Calculated properties

Calculations on Ti2VCN2 [#5] (C2 atomic arrangement) with GFN1-xTB (tight binding) yield a volume of 8.7 Å³/atom.
With r2SCAN, we obtain for the yttrium manganese silicide YMnSi [#129] a magnetic moment of 0.65 μB/atom.
Calculations on the cesium barium bromide CsBaBr3 [#62] with PET-OMat-S (machine-learned potential) yield a formation energy of -2.18 eV/atom.
With LDA, we obtain for MnNi3Al2 [P4/mmm] (-2.25% uniaxial strain along [100]) a magnetic moment of 0.67 μB/atom.